DFT results

Formula, System, Functional, Remark, Result
transfer of one hydrogen atom from adsorbed CH3C to the Mo/N-terminated β-Mo2N(001) surface to leave adsorbed CH2C, -, optB88-vdW//rev-vdW-DF2, not checked against measurements, ΔE_rxn (species adsorbed separately) -0.14 eV
*HCOOH → *COOH + *H over Rh(111), -, rev-vdW-DF2, not checked against measurements, ΔE_rxn (species adsorbed separately) -0.59 eV
surface reaction CCHCHC(C)C_ads → CCHCHCC_ads + C_ads over Ru(0001), -, r²SCAN+rVV10//rev-vdW-DF2, not checked against measurements, ΔE_rxn (species adsorbed separately) -0.36 eV
elementary step SiH3N(CH3)2* → SiH2N(CH3)2* + H* on the Ru/Si-terminated (110) surface of RuSi in the CsCl structure type, -, RPBE//rev-vdW-DF2, not checked against measurements, ΔE_rxn (species adsorbed separately) -0.06 eV
Mo(OH)* + H* → Mo* + H2O* on the silicon-terminated (110) surface of Mo5Si3, -, rev-vdW-DF2, this method puts whole depositions too far uphill, ΔE_rxn (species adsorbed separately) 1.76 eV
"otherwise clean Si0.75Ge0.25(001)-2×1, strained to the lattice of Si (−1.0%)", "reaction Cl* + H* → HCl(g) (recombinative desorption) at the two atoms of one dimer (Si-Cl and Si-H), 2.36 nm² cell", RPBE//r²SCAN+rVV10, not checked against measurements; one random arrangement of the alloy, "overall reaction energy, products separated 2.24 eV"
"CH2CHCH* -> CHCHCH* + H* on δ-Ni2Si(100) with Ni termination, in the b < a < c setting", -, rev-vdW-DF2, not checked against measurements, ΔE_rxn (species adsorbed separately) 0.05 eV
"cleavage of hydrogen from surface-bound CH2C, with CHC and H both staying adsorbed, on θ-CuAl2(001) terminated by aluminum", -, r²SCAN+rVV10//rev-vdW-DF2, not checked against measurements; the surface itself rearranges, ΔE_rxn (species adsorbed separately) 1.06 eV